Within r2SCAN+D3(BJ), a sheet of HfSSe [C2/m] (1 layer) is found to have a hole effective mass (harmonic mean over directions) of 0.227 m_e. ordered Al0.25Ga0.75Te0.25Se0.25S0.5 [P1] was studied in DFT-LDA, where its electron effective mass equals 0.34 m_e. The (100) surface of ZnCu2 [C2/m] (t_film = 11.8 Å) was studied in GGA-PBE, where its surface energy equals 1.29 J m-2. Within PBE+D3(BJ), a neutral Se-on-Ga antisite defect (SeGa) (next to 1 Ga and 3 Te) in ordered GaTe0.5Se0.5 [P-3m1] (supercell of 32 atoms) is found to have an average outward relaxation of the first-neighbor shell around the defect of 0.257 Å and a maximum host-atom displacement Δr_max of 1.335 Å. ordered Sr0.25Ca0.75Mg2 [P3m1] was studied in PBE+D3(BJ) (remark: doubtful: it includes the strain energy of another functional's geometry), where its ΔEf equals -0.10 eV/atom. Within r2SCAN meta-GGA, N substituting for C (site 3 of 4) in Sn2Si3C4Ge [Cm] (1 in 12) is found to have a mean density of states in a window of roughly ±0.4 eV centred on EF of 0.135 states/eV per atom. The (11-20) surface of wurtzite CdS [P6_3mc] (t_film = 10.5 Å) was studied in RPBE, where its calculated electronic band gap equals 1.83 eV. As measured, bulk CdS (greenockite, P63mc) has a band gap of 2.4 eV. Within MACE-MPA-0 (machine-learned potential), a neutral Ge vacancy (VGe) (site 1 of 2) in ordered Hf0.5Zr0.5GeO4 [I-4] (24-atom supercell, referenced to the pure elements) is found to have an energy of formation of 10.35 eV. The (100) surface of ZnO [P4_2/mnm] (t_film = 5.5 Å) was studied in GGA-PBEsol, where its average nearest-neighbor distance equals 1.867 Å, its slab thickness d between the centres of the outermost atoms equals 3.111 Å and its minimum interatomic distance equals 1.852 Å. A neutral Ba vacancy (VBa) in HgBa [Pm-3m] (supercell of 32 atoms) was studied in vdW-DF2, where its mean density of states in a window of roughly ±0.4 eV centred on EF equals 0.737 states/eV per atom. Within GGA-PBEsol, the (11-20) surface of ordered Ga0.8Al0.2Sb [R3m] (t_film = 8.7 Å) is found to have an ionization potential (IP) of 4.61 eV. ordered ReMoS1.5SeTe1.5 [Cm] was studied in HSEsol, where its calculated electronic band gap equals 0.00 eV.